crystal	space group	method	remark	result
ordered Mg$_{0.6}$Hg$_{0.4}$Se	I$\bar{4}$m2	r²SCAN+rVV10	-	rigidity modulus 15.0 GPa; E 41.0 GPa; Poisson coefficient 0.37; density 5.31 g/cm3; K 51.5 GPa; universal elastic anisotropy (A$_{U}$) 1.3
ordered La$_{2}$AsSe$_{0.5}$S$_{0.5}$	Imma	r²SCAN+rVV10	-	11 component of the elastic stiffness tensor in Voigt notation 130 GPa; 12 component of the elastic stiffness tensor in Voigt notation 73.4 GPa; 13 component of the elastic stiffness tensor in Voigt notation 23.1 GPa; 22 component of the elastic stiffness tensor in Voigt notation 130 GPa; 23 component of the elastic stiffness tensor in Voigt notation 23.6 GPa; 33 component of the elastic stiffness tensor in Voigt notation 183 GPa
Zn$_{2}$P$_{3}$Cl	C2/c	HSE	-	calculated smallest direct gap 2.73 eV; calculated energy gap including spin-orbit interaction 2.45 eV
yttrium scandium iridium silicide Y$_{3}$Sc$_{3}$IrSi$_{2}$	P$\bar{6}$2m	r²SCAN	-	mean Bader basin volume V$_{Bader}$ of Y 17.4 Å³; mean Bader basin volume V$_{Bader}$ of Sc 13.0 Å³; mean Bader basin volume V$_{Bader}$ of Ir 41.9 Å³; mean Bader basin volume V$_{Bader}$ of Si 35.2 Å³
C$_{10}$H$_{16}$N$_{4}$O$_{5}$	C2/c	r²SCAN+rVV10	-	effective electron mass at 17° to the [10$\bar{1}$] direction 21 m0; effective mass of electrons along the crystallographic b axis 24 m0
C$_{13}$H$_{19}$NO$_{2}$	P$\bar{1}$	HSE	-	calculated E$_{g}$ 4.4 eV
barium lutetium cobalt oxide BaLu$_{2}$CoO$_{5}$	Pnma	r²SCAN+U	-	mean Bader basin volume V$_{Bader}$ of Ba 22.2 Å³; mean Bader basin volume V$_{Bader}$ of Lu 11.6 Å³; mean Bader basin volume V$_{Bader}$ of Co 9.5 Å³; mean Bader basin volume V$_{Bader}$ of O 12.9 Å³
CaYPd6	P4/mmm	r²SCAN	metallic, and in good metals electrons carry most of the heat	B/G 3.06; speed of longitudinal sound waves 4.30 km s⁻¹; shear-wave speed c$_{s}$ 2.05 km s⁻¹; mean acoustic wave velocity 2.31 km s⁻¹; Debye temperature θ$_{D}$ 267 K; κ$_{ph}$,min 0.70 W/(m·K)